crystal & symmetry & system & theory & remark & result \\
\hline
zincite (ZnO) & - & pair made of a nitrogen atom occupying an oxygen lattice site and a silver atom occupying a zinc lattice site, charge -1, spin 1/2, about C3v symmetry & DD-PBE0 on HSE06 geometries & - & summed spin population Σρ(Ag) 0.24 electrons; summed spin population Σρ(N) 0.57 electrons; summed spin population Σρ(O) 0.14 electrons; summed spin population Σρ(Zn) 0.04 electrons \\
diamond-cubic Ge & - & substitutional silver, at the measured lattice, charge -2, spin 1/2, about Cs symmetry & DD-PBE0 on HSE06 geometries & probably depends on the cell's size; sensitive to the k-mesh & summed spin population Σρ(Ag) 0.12 electrons; summed spin population Σρ(Ge) 0.88 electrons \\
sapphire (Al2O3) & - & interstitial silver, charge 0, spin 1/2, about C3 symmetry & HSE06 hybrid DFT & this charge is never the stable one & summed spin population Σρ(Ag) 0.18 electrons; summed spin population Σρ(Al) 0.35 electrons; summed spin population Σρ(O) 0.47 electrons \\
3C-SiC & F-43m & Ag on Si's site, 3C polytype, charge +1, spin 1, about C3v symmetry & HSE06 hybrid DFT & - & summed spin population Σρ(Ag) 0.28 electrons; summed spin population Σρ(C) 1.61 electrons; summed spin population Σρ(Si) 0.11 electrons \\
c-Si & - & pair made of interstitial hydrogen and substitutional silver, charge 0, spin 1, about C3v symmetry & HSE06 hybrid DFT & not fully relaxed & summed spin population Σρ(Ag) 0.26 electrons; summed spin population Σρ(H) 0.04 electrons; summed spin population Σρ(Si) 1.70 electrons \\
tetragonal SrTiO3 & I4/mcm & Ag on Ti's site, charge 0, spin 1/2, about C1 symmetry & r2SCAN on HSE06 geometries & this charge is never the stable one; some of the distortion may be the host's own & summed spin population Σρ(Ag) 0.36 electrons; summed spin population Σρ(O) 0.58 electrons; summed spin population Σρ(Sr) -0.01 electrons; summed spin population Σρ(Ti) 0.07 electrons \\